DFT results

Crystal & Case & Functional & Remark & Result \\
\hline
the reaction Ru(PhEt)* → Ru(cyclo[C(CHCH3)CHCHCHCHCH])* + H* on Ru(10-11) & PhEt: ethylbenzene & RPBE//rev-vdW-DF2 & this method puts whole depositions too far uphill & Δ$_{r}$E for separately adsorbed species -0.03 eV \\
the reaction CH2* + O* → CH* + OH* on Mo(321) & - & r2SCAN+rVV10//rev-vdW-DF2 & not checked against measurements & Δ$_{r}$E for separately adsorbed species 0.15 eV \\
amorphous SiO$_{2}$ with 4.1×10¹⁴ OH/cm² & reaction O-H* + Hf(OiPr)4 → O-Hf(OiPr)3* + iPrOH (Hf(OiPr)4 = tetraisopropoxohafnium) at a full inhibitor layer of acetic acid (bound by AcOH + OH* → C2H3O2* + H2O; 3.4 per nm²), less one molecule per cell,, 1.45 nm² supercell & ωB97M-V//r2SCAN+rVV10 & not checked against measurements; one patch of a glass that a learned potential made; the slab has a lower form & energy of the adsorbed products relative to the separated reactants -1.92 eV \\